Calculated properties

- Cu$_{0.25}$Ag$_{0.75}$AlSe$_2$ (space group I$\bar{4}$2d), configurationally random alloy: HSE calculated band gap 2.2 eV